Sn2Ni3Ba (#194) by r²SCAN => mean atomic volume 20.8 Å3/atom
Ni2HfAs (#194) by r²SCAN => Drude plasma energy ħΩ_p 3.57 eV, root-mean-square Fermi velocity 3.19 ×10⁵ m/s, figure of merit ρ0λ 13.8 ×10⁻¹⁶ Ω m², smallest principal plasma frequency 2.75 eV, maximum plasma frequency 3.92 eV, ρ0λ along the best axis 12.1 ×10⁻¹⁶ Ω m²